First-principles data

formula	space group	system	functional	result
rhombohedral yttrium oxyfluoride	R-3m	K_Y	DFT-r2SCAN	Q_Bader(K), q = +2 0.86 e; Q_Bader(K), q = +1 0.84 e; Q_Bader(K), q = -1 0.84 e; Q_Bader(K), q = -2 0.83 e
zinc blende Ge0.5Si0.5	-	K_Ge	DFT-r2SCAN	Q_Bader(K), q = +1 0.72 e; Q_Bader(K), q = 0 0.68 e
stibnite antimony trisulfide	-	K_i	r2SCAN+rVV10	Q_Bader(K), q = +1 0.75 e